DFT results

[r2SCAN + transition-state theory with r2SCAN vibrations] calcium disilicide (space group R-3m), 0.2 at% Ca above stoichiometry (remark: this method missed its lab check on diffusion in compounds; a lower path may exist): D_0,⟂c(Ca), net-transport diffusion coefficient, not tracer = 7e-05 cm²/s, basal-plane activation volume ΔV* of the net-transport diffusion coefficient of Ca (not the tracer coefficient) = -0.08 atomic volumes